Formula	Symmetry	System	Theory	Remark	Result
NiAuTe4	P2/m	neutral H_{i} center, calculated in a cell of 24 atoms	DFT (PBEsol)	-	density of states N(E) averaged over approximately EF ± 0.4 eV 0.525 states/eV per atom
Ca2PdZn7	C222	-	r2SCAN+SOC	doubtful	density of states N(E) averaged over approximately EF ± 0.4 eV 0.369 states/eV per atom
Co3NiCu4	P3m1	-	r2SCAN meta-GGA	-	density of states N(E) averaged over approximately EF ± 0.4 eV 0.690 states/eV per atom; DOS spin polarization near EF -58.69 %; max. atomic spin moment ms 1.950 μB
Ti5Se4	I4/m	Y substituting for Ti (12-fold site), 1 in 15	SOGGA11	-	density of states N(E) averaged over approximately EF ± 0.4 eV 0.851 states/eV per atom
Ta5Al	P2/m	-	r2SCAN meta-GGA	-	density of states N(E) averaged over approximately EF ± 0.4 eV 0.912 states/eV per atom
BaSrGe3	C2/c	-	GAM	-	density of states N(E) averaged over approximately EF ± 0.4 eV 0.531 states/eV per atom
Ta2TiSi3C6	P3m1	-	HSE03+SOC	-	density of states N(E) averaged over approximately EF ± 0.4 eV 0.260 states/eV per atom
ZrAgZn2	P4/mmm	neutral Zr_{Ag} center, calculated in a cell of 32 atoms	DFT (PBEsol)	-	density of states N(E) averaged over approximately EF ± 0.4 eV 0.579 states/eV per atom